formula	symmetry	functional	lowest optical-branch frequency at the BZ center (negative for an imaginary mode) [cm-1]
Zr2ScKO6	Amm2	SevenNet-l3i5 (machine-learned potential)	-40.67